First-principles data

formula	symmetry	method	remark	formation energy referenced to the I4/mmm phases of MgPd₂Zn and MgAu₂Zn [meV atom⁻¹]
Mg₃Pd₅AuZn₃	Imm2	DFT-HSE06	doubtful: the cell and its end members may not have kept one structure	6.157